Simulation summary

[DFT (PBEsol)] CsLi2CeCl6 (space group R-3): θD^el = 169.1 K
[HSE06+BSE] rubidium zinc chloride (Rb2ZnCl4) (space group I4/mmm, no. 139): lowest direct exciton binding energy = 0.887 eV, lowest bright exciton energy = 4.232 eV, 589 nm refractive index with excitonic contributions included = 1.841
[PBE0] GdAsO4 (space group I41/amd): largest single-site spin moment (m_max) = 6.948 Bohr magnetons
[r2SCAN meta-GGA] Zr-Hf-Ru compound ZrHfRu (space group I4mm, no. 107): density of states within about 0.2 eV of the Fermi energy = 0.916 states/eV per atom, average band velocity magnitude at EF = 3.422 10⁵ m/s, Drude ħω_p (rms average over x, y and z) = 4.470 eV, intraband plasma frequency ωp (E ∥ ab) = 5.020 eV, bare c-axis plasma frequency ωp,c = 3.090 eV, mean ρ0 × λ over crystal directions = 10.28 10⁻¹⁶ Ω m²